Simulation summary

a free-standing (101) film of 8 cation layers cut from polar orthorhombic (Pca21) Hf0.5Zr0.5O2 (polar axis c, Hf and Zr in alternate planes, with 1 NH3 taken up on each face per 37 Å² cell) was studied in one-shot HSE06 on r²SCAN+rVV10 orbitals and geometries (remark: not checked against measurements; it may have no barrier to the lower form; sensitive to the arrangement of H; only metastable; the k-mesh can miss a band edge), where its ionisation energy (polarization's positive face) equals 4.68 eV, its ionisation energy (polarization's negative face) equals 6.57 eV, its electron affinity (polarization's positive face) equals 1.04 eV, its electron affinity (polarization's negative face) equals 2.92 eV and its theoretical band gap (counting any surface states) equals 3.65 eV.
A Si atom occupying an Y lattice site complexed with a N atom occupying an O lattice site in cubic Y2O3 (Ia-3) (in its lowest form at each charge) was studied in DD-r²SCAN (remark: not checked against measurements), where its lowest principal value of the elastic dipole (positive if it expands the crystal) (charge -2, Fermi level at the valence band top) equals -4.0 eV, its middle principal value of the elastic dipole (positive if it expands the crystal) (charge -2, Fermi level at the valence band top) equals -1.6 eV and its highest principal value of the elastic dipole (positive if it expands the crystal) (charge -2, Fermi level at the valence band top) equals 12.6 eV.
Within r²SCAN on HSE06 geometries, an In atom occupying a Sn lattice site complexed with a Ga atom occupying a Sn lattice site in tetragonal rutile SnO2 (charge -1, spin 1/2, about Cs symmetry, nucleus: Sn with 6 O at 2.01 to 2.16 Å, 2.16 Å from the atom with the most spin) is found to have a net spin on the atom (in its Voronoi cell) of -0.007 electrons.
the asymmetric 61.9° grain boundary (1 -5 5)/(-7 -1 1) (Σ17) in A15 Mo3Si was studied in r2SCAN (remark: not checked against measurements), where its grain boundary energy equals 1.84 J/m².
a short-circuited Ru(0001)/Hf0.5Zr0.5O2(111)/Ru(0001) capacitor with a polar Pca2_1 film (6 cation planes thick, ordered alloy, hcp Ru strained to fit the film, abrupt single-domain model, polarization counted from cubic fluorite, with In in place of all the outermost cations and 1/2 O removed for each outermost cation at its top interface, polarized toward the top interface) was studied in PBEsol with a finer k-mesh on r²SCAN+rVV10 geometries (remark: the same calculation in HSE06 missed its lab check), where its electron barrier (interface that the polarization points away from) equals 1.62 eV, its electron barrier (interface that the polarization points toward) equals 2.57 eV, its hole barrier (interface that the polarization points away from) equals 2.38 eV and its hole barrier (interface that the polarization points toward) equals 1.42 eV.
Within harmonic transition-state theory on rev-vdW-DF2, H loss from Si2H6* to form SiH3SiH2* and H* on the Si-terminated (111) facet of C54-type TiSi2 already bearing 5.9 I adatoms per nm² (1.36 nm² cell) (remark: this method missed its lab check on clean surfaces' barriers; the layer has a lower arrangement that the search missed; the surface itself rearranges; the layer rearranges into a higher form than its reference, and a lower one may exist; any barrier to entering the layer is left out) is found to have a log10 of the reaction probability per collision from the gas (300 °C, if the layer doesn't block it) of -5.6.
Within rev-vdW-DF2, the band of the bend of CH bonded to two C and Hf (the 2nd highest in wavenumber of 6 such; one mode per cell) at the reacting site after the step O-H* + (O)2Hf(C5H5)(NMe2)* → (O)3Hf(C5H5)* + HNMe2 (earlier: HfCp(NMe2)3 binds at O-H and loses NMe2 as HNMe2, then the grafted group loses NMe2 as HNMe2 to another O-H) on amorphous SiO2 surface carrying 4.1 × 10¹⁴ OH/cm² (1.5 nm² cell) (remark: such values missed their lab check in r2SCAN+rVV10; one small patch, and a learned potential made the glass; the product may have lower forms) is found to have a harmonic wavenumber of 1243 cm-1.
the reaction Rh(hfac)(CO)2* → Rh(CO)2* + hfac* on Rh(111) precovered with 0.6 hfac per nm² (1.57 nm² cell, hfac: hexafluoroacetylacetonate) was studied in harmonic transition-state theory on r²SCAN+rVV10//rev-vdW-DF2 (remark: the same calculation in rev-vdW-DF2 missed its lab check on clean surfaces' barriers; the saddle is mainly another motion than the bond's breaking; the slab's lower magnetic state isn't used; may be too fast, as any rise to the separated fragments isn't counted), where its log10 of the forward rate constant in s⁻¹ (200 °C) equals 5.1, its log10 of the forward rate constant in s⁻¹ (300 °C) equals 6.5, its log10 of the forward rate constant in s⁻¹ (400 °C) equals 7.5 and its log10 of the reaction probability per collision from the gas (300 °C, if the layer doesn't block it) equals 0.0.
An Al atom (in AlCl; bonded to Cl, and to 3 O of the surface) of the adsorbed product of the step O-H* + O-AlMeCl* → (O)2AlCl* + CH4 (earlier: AlMe2Cl monomer binds at O-H and loses Me as CH4) on hydroxylated hexagonal La2O3(0001), with 10.0 OH per nm² (coverage 0.83 per nm²) was studied in HSE06 ΔSCF on r²SCAN+rVV10 geometries (remark: its lab check passed, but had no case like this; one of several forms of this termination; the surface is metastable, as it has a lower form; its calibration, in a metal, may not carry over; the product may have lower forms; a little less sure, as it converged slowly), where its core-level Al 2p3/2 binding energy (from the vacuum level of the adsorbate-free surface, calibrated to one measured line) equals 76.62 eV.
•Si(Si)_3 with added O near the interface between nitrided SiO2 and Si(001) (1.4 Å into the Si from interface 1) was studied in HSE06 (remark: one site in one model; the passivant also bonds to other atoms), where its net spin moment (charge state -1) equals 0.00 μB, its length of the O atom's shortest bond, to Si (charge state -1) equals 1.639 Å and its intrinsic atomic orbital (IAO) charge of the O atom (charge state -1) equals -0.90 e.
interstitial O atom in the vicinity of the a-HfO2/a-In3GaZn2O8 interface (0.5 Å into the amorphous In3GaZn2O8 from interface 2, bonded to 1 Hf + 1 O + 2 Zn at charge 0, bonded to 2 Hf + 1 Zn at charge -2, Fermi level at the VBM of amorphous In3GaZn2O8, against O2 molecules) was studied in HISS (remark: one site in one model; includes a wider rearrangement of the stack; the defect moves or rebonds away from this site; not checked against measurements), where its formation energy (charge -1) equals 3.55 eV and its formation energy (charge -2) equals 5.04 eV.
an O vacancy near the Al2O3/Ga-terminated GaAs(001) interface (1.3 Å into the amorphous Al2O3 from interface 2, the lower cation-terminated (001) face of GaAs against Al2O3, at a site bonded to 2 Al + 1 Ga) was studied in HSE06 (remark: one site in one model; not converged with the cell's size; a lower structure may be missing; this method missed its lab check), where its transition level above valence band of GaAs (+2/+1) equals 0.67 eV, its transition level below conduction band of GaAs (+2/+1) equals 0.57 eV, its transition level above valence band of amorphous Al2O3 (+2/+1) equals 3.43 eV and its transition level below conduction band of amorphous Al2O3 (+2/+1) equals 2.01 eV.
A Zr atom occupying an Al lattice site complexed with a F atom occupying an O lattice site in corundum (Al2O3) (charge -1, spin 1/2, about C1 symmetry, nucleus: Al with 1 F at 1.73 Å and 5 O at 1.88 to 1.98 Å, 3.1 Å from the atom with the most spin) was studied in r²SCAN on HSE06 geometries, where its quadrupole coupling eQVzz/h of ²⁷Al equals -7.01 MHz and its net spin on the atom (in its Voronoi cell) equals 0.042 electrons.
One He atom in amorphous-phase Hf2Si2O5N2 was studied in r²SCAN on r²SCAN+rVV10 geometries (remark: not checked against measurements; a learned potential made the glass), where its barrier to permeation (highest point of the easiest path through the glass, relative to the free gas, median over 5 cells) equals 0.90 eV.
An interstitial Ir atom in monoclinic HfO2 (charge +2, spin 1/2, about Ci symmetry, nucleus: O with 4 Hf at 2.19 to 2.28 Å, 2.64 Å from the atom with the most spin, mean of 2 alike) was studied in HSE06, where its principal ¹⁷O hyperfine value (smallest in size) equals -37.1 MHz, its principal ¹⁷O hyperfine value (middle in size) equals -37.2 MHz, its principal ¹⁷O hyperfine value (largest in size) equals -77.2 MHz and its core-polarization part of the isotropic ¹⁷O hyperfine coupling equals 10.7 MHz.
One NH3 molecule in amorphous-phase TiSi2O6 was studied in r²SCAN on r²SCAN+rVV10 geometries (remark: not checked against measurements; a learned potential made the glass; in some cells counted from a lower form of the glass), where its solution energy at the lowest site (from the free gas, negative if bound, median over 5 cells) equals -1.01 eV.
a perovskite (BaTiO3)_8 cell with N occupying 2 of the O positions and 1 more left vacant (lowest arrangement found, stress-free, space group P1, pseudocubic axes a ≤ b ≤ c, single domain at 0 K and fixed strain) was studied in r²SCAN+rVV10 with PBEsol's Born charges and ε∞ (remark: this method missed its lab check; functionals disagree over twofold along one direction; the cell is polar, so this may be a frozen ferroelectric's response), where its lowest principal static permittivity equals 28.7, its middle principal static permittivity equals 43.7 and its highest principal static permittivity equals 191.
A Zn atom (bonded to 4 O; 3.55 Å from the defect) at interstitial H (charge -1; as H on metal; nearest metals Zn at 1.7 Å, In at 1.9 Å, Zn at 2.2 Å, Zn at 3.3 Å and In at 3.5 Å) in amorphous 5:1:6 indium-gallium-zinc oxide was studied in HSE06 on r²SCAN geometries (remark: such values missed their lab check; a learned potential made the glass; usually not the lowest form at this charge), where its quadrupole coupling C_Q of ⁶⁷Zn equals -19.9 MHz.
Within RPBE//r²SCAN+rVV10, the etch step Cl(g) → Cl (on its neighbour Si), with the surface's Si-Si parted (the first reaction of Cl• near the C-Si back bond of (*Si)2CCl2; once the site has reacted with 1 Cl2; C in place of the reacting Si atom) on (2×1)-reconstructed Si(100) carrying one Cl on every dimer atom (1.18 nm² cell) (remark: not checked against measurements; includes the strain of a crowded layer; the path was followed in a higher electronic state; without the halogen atom's spin-orbit coupling) is found to have a reaction energy (from the separated reactants to the product) of -0.82 eV.
perovskite CaTiO3 with 1 Mg for Ti and 1 W for Ti in 8 formula units (lowest arrangement found, stress-free, space group P1, pseudocubic axes a ≤ b ≤ c, single domain at 0 K and fixed strain) was studied in LDA (remark: the same calculation in r2SCAN+rVV10 missed its lab check; functionals disagree over twofold along one direction; the cell is polar, so this may be a frozen ferroelectric's response; r2SCAN+rVV10 overestimates undoped CaTiO3's permittivity), where its mean static permittivity equals 130, its static permittivity along a equals 139, its static permittivity along b equals 145 and its static permittivity along c equals 107.
Within B2GP-PLYP-D3(BJ)//ωB97X-D3(BJ), the gas-phase dissociative ionization e⁻ + CoCp(C2Me2)(CO) → CoCp(C2Me2)⁺ + CO + 2 e⁻ (C2Me2: 2-butyne) (remark: not checked against measurements; the double hybrid and the other functionals disagree) is found to have a thermochemical threshold energy at 0 K of 8.84 eV.
Within LDA on r²SCAN+rVV10 geometries, the 6-cation-layer rutile (P42/mnm) GeO2(101) slab in vacuum (2×1 cell, with 6 H2O taken up on each face per 46 Å² cell) (remark: not checked against measurements; some molecules are loosely bound and turn easily; sensitive to the arrangement of H) is found to have a magnitude of the difference between its faces' vacuum levels of 0.00 eV.
Within PBEsol on rescaled r²SCAN geometries, TaN (Fm-3m) (remark: not checked against measurements) is found to have a bulk ballistic conductance per area at 300 K (along [110]) of 1.67 ×10¹⁵ S/m².
Within rev-vdW-DF2, CH3CH2I on Ru(0001) precovered with C7H11 (2,4-dimethylpentadienyl) at 1.3 per nm² (1.59 nm² cell, dmpd: 2,4-dimethylpentadienyl) is found to have a net Bader charge on the adsorbate of 0.03 e, a work function change on adsorption of -0.33 eV and a highest harmonic wavenumber of the adsorbate of 3029 cm-1.
the F_O defect in a-In-Ga-Zn-O with a cation ratio of In:Ga:Zn = 1:1:2 (at an O site originally bonded to Ga at 1.84 Å, Ga at 1.88 Å, Zn at 1.97 Å) was studied in HSE06 (relaxed in HSE06) (remark: a learned potential made the glass; not checked against measurements; one site in one model; includes a lasting rearrangement of the glass), where its Fermi level, counted upwards from the conduction band minimum, at which the ion takes two electrons and parts into a neutral O vacancy and a distant ion (charge +1) equals 0.55 eV.
the pre-reaction complex of the gas-phase insertion Pt(CH3)2(CO)2 + SiCl2 → Pt(SiCl2CH3)(CH3)(CO)2 (singlet) was studied in ωB97X-D3(BJ), where its Pt-C distance (bond that the reaction breaks) equals 2.08 Å, its Pt-C Mayer bond order (bond that the reaction breaks) equals 0.90, its Pt-Si distance (bond that the reaction forms) equals 2.56 Å, its Pt-Si Mayer bond order (bond that the reaction forms) equals 0.54, its Si-C distance (bond that the reaction forms) equals 3.37 Å and its Si-C Mayer bond order (bond that the reaction forms) equals 0.03.
An O atom (bonded to 2 In and 1 Ga; 3.80 Å from the defect) at interstitial H (charge +1; as a hydroxyl; nearest metals Ga at 2.3 Å, Ga at 2.4 Å, Zn at 2.5 Å, Zn at 2.6 Å and Ga at 3.1 Å) in amorphous 1:4:1 indium-gallium-zinc oxide was studied in r2SCAN (remark: not checked against measurements; a learned potential made the glass; without the cell's charged background, about 0.2 eV higher per unit of positive charge; with the core hole its sign may differ), where its initial-state O 1s binding-energy shift (relative to its element's mean in the defect-free film) equals -0.10 eV and its initial-state O 1s binding-energy shift (relative to the same atom without the defect) equals 0.03 eV.
The ligand transfer O* + Hacac → O-H* + acac*, which hands acac to a top Ga atom (originally bonded to 3 O) on bare (010) surface of β-Ga2O3 (1.37 nm² cell) was studied in ωB97M-V//r²SCAN+rVV10 (remark: not checked against measurements; the surface is metastable, as it has a lower form), where its reaction energy (from the separated reactants to the product, in the surface's lowest form found) equals -3.91 eV.
Within LDA on r²SCAN+rVV10 geometries, Cd-for-Al substitution at the (11-20) 180° domain wall of wurtzite-structure AlN (the armchair inversion boundary, charge -1, one defect per 107 Å² of wall, wall moving held flat) (remark: not checked against measurements; uncorrected for its images' field, which can attract the wall) is found to have a barrier for the wall to step through the defect (easier direction) of 1.883 eV, a barrier for the wall to step through the defect (harder direction) of 1.883 eV, a highest overall climb for the wall to pass the defect (easier direction) of 2.167 eV and a highest overall climb for the wall to pass the defect (harder direction) of 2.168 eV.
A C atom (in C2H5; bonded to 2 H and C, and to Al of the surface) of reacted GaEt3 (split into C4H10Ga (on Al) and C2H5 (on Al)) on bare Al(111) (coverage 0.91 per nm²) was studied in r²SCAN+rVV10 (remark: other products may be lower), where its bond length C-H equals 1.10 Å, its bond length C-C equals 1.53 Å, its bond length C-Al (to the surface) equals 2.02 Å and its height above the adsorbate-free surface's top heavy atom equals 2.6 Å.
Within r²SCAN+rVV10, the reaction Si-O + NH3 → Si-NH2 + H-O of one molecule with one Si-O bond in boron-doped amorphous silica (4 B per 15 Si, Si30B8O72 supercell) (at one 1.63 Å bond picked for a low transition state and for a low product, with the attacked Si bonded to 4 O, and the leaving O to 1 B and 1 Si at an angle of 137° to the bond, at the transition state) (remark: the glass is a bond-switching model) is found to have an imaginary wavenumber with the rest of the glass held still of 79 cm-1, a distance from the attacked Si to the leaving O of 2.39 Å, a distance from the attacked Si to the molecule's N of 1.82 Å, a distance from the molecule's N to the transferred H of 1.07 Å and a distance from the leaving O to the transferred H of 1.58 Å.
An O atom (bonded to 2 In, 1 Ga and 1 Zn; 2.30 Å from the defect) at interstitial H (charge -1; as a hydroxyl; nearest metals Ga at 2.3 Å, In at 2.6 Å, In at 2.8 Å, In at 2.8 Å and Ga at 3.0 Å) in amorphous 3:1:2 indium-gallium-zinc oxide was studied in r2SCAN (remark: not checked against measurements; a learned potential made the glass; it may ionize in a larger cell; metals trap two of the electrons, and in HSE06 such forms are almost never as stable as charge +1; without the cell's charged background, about 0.2 eV higher per unit of positive charge; with the core hole its sign may differ), where its initial-state O 1s binding-energy shift (relative to its element's mean in the defect-free film) equals 0.51 eV and its initial-state O 1s binding-energy shift (relative to the same atom without the defect) equals -0.16 eV.